Simulation summary

Calculations on Al2GaScN4 (space group C2/m, monoclinic) with TASK yield an electron band mass of 0.53 m_e.
With r2SCAN+rVV10, we obtain for CaSnCl4 (space group C2/m) an electron band mass of 0.86 m_e.
Calculations on Sr2ZrPbO6 (space group R3) with DFT-PBEsol yield an electron band mass of 0.50 m_e.
Calculations on Zn2CaO3 (space group Immm, orthorhombic) (on the lattice of SrZn2O3) with MGGAC yield an electron band mass of 0.29 m_e.
Calculations on arsenopyrite-type iridium pernitride (+1% uniaxial strain along [010]) with DFT-HSE06 yield an electron band mass of 1.44 m_e.
Calculations on Hf4ZrS6Se4 (space group P3m1) (at 0.5 GPa) with HSE06+D3 yield an electron band mass of 0.62 m_e.
Calculations on V2MgO5 (space group Cmcm, orthorhombic) with DFT-PBEsol yield an electron band mass of 2.29 m_e.
With DFT-HSE06, we obtain for RbPbCl3 (space group R-3) an electron band mass of 0.80 m_e.
Calculations on C16H22Br6F2N2Sn (space group P-1, triclinic) with r2SCAN+rVV10 yield an electron band mass of 2.48 m_e.
With BLYP, we obtain for ZnO (zinc oxide) (space group P3m1, trigonal) an electron band mass of 0.15 m_e. In experiments on ZnO (phase not stated), the electron mass is 0.27 m_e (4 K).
With AM05+U, we obtain for Cd5ZnS3Te3 (space group Cm) an electron band mass of 0.09 m_e.
Calculations on PbFBr (space group C2/m, monoclinic) with optB88-vdW yield an electron band mass of 0.76 m_e.
With DFT-r2SCAN, we obtain for Sn3PtS7Te (space group R3m) (+3% uniaxial strain along [0001]) (remark: doubtful) an electron band mass of 0.54 m_e.
With GLLB-SC, we obtain for cadmium silicon phosphide chalcopyrite (-2.4% uniaxial strain along [110], other dimensions held) an electron band mass of 0.35 m_e.
With HSE12s, we obtain for Al4Ga2P3Sb3 (space group P-4m2, tetragonal) (-3.6% biaxial strain in the (001) plane, other dimensions held) an electron band mass of 0.26 m_e.
With WC, we obtain for BaF2 (barium fluoride) (space group P63/mmc, hexagonal) an electron band mass of 0.60 m_e.